Simulation summary

We ran rev-vdW-DF2 on rhombohedral B2SeS [R3m, rhombohedral] and found that its magnetic moment per atom is 0.0 μB/atom. We ran PBEsol on HfO2: the (−111) surface of monoclinic HfO2 with 2 F, 2 N, 1 O and 1 H added, structure 6333c2 and found that its energy relative to the starting structure is -9.14 eV.